r²SCAN+U+rVV10 predicts that FeICl5 [C2/c] has a computed minimum direct band gap of 0.89 eV and a computed energy gap including spin-orbit interaction of 0.24 eV. r2SCAN predicts that monoclinic Sc6As2P3S [#12] has a ΔEf of -1.76 eV per atom. r2SCAN predicts that tetragonal ScFeRh4Ga2 [#123] has an electronic density of states at the Fermi level N(EF) of 0.20 per eV per atom. r²SCAN+U predicts that rhombohedral CsCeIn2Cl6 [#146] has an In 5s-band center vs. VBM (occupied states) of -2.47 eV, an In 5p electron count per atom (filled states) of 0.7, a Cl 3p electron count per atom (filled states) of 5.5 and a Cl 3p-band center vs. VBM (occupied states) of -2.95 eV.